Calculated properties

bare Ru(0001), surface Ru atom (bonded to 9 Ru, and to Ta of the adsorbate; level with the adsorbate-free surface's top heavy atom) beside intact adsorbed Ta(NtBu)(NEt2)3, coverage 0.63 per nm² by PBEsol ΔSCF on r2SCAN+rVV10 geometries (remark: its lab check passed, but had no case like this) → Ru 3d5/2 BE (vs. EF, one-point calibration to experiment) 279.61 eV, ruthenium 3d5/2 core-electron binding energy shift (ΔCEBE) from the same level in the substrate -0.39 eV